crystal & symmetry & method & result \\
\hline
TiTa$_{2}$Nb & #123 & r2SCAN & quadrupole coupling size (Ta) 711 MHz; highest NQR line (Ta) 146 MHz; field gradient Vzz (Nb) -1.84 ×10²¹ V/m²; field gradient's asymmetry (Nb) 0.59; quadrupole coupling size (Nb) 14.2 MHz; highest NQR line (Nb) 2.30 MHz \\
Ni$_{3}$AuAl$_{2}$ & #123 & r2SCAN & energy of formation -0.4 eV/atom \\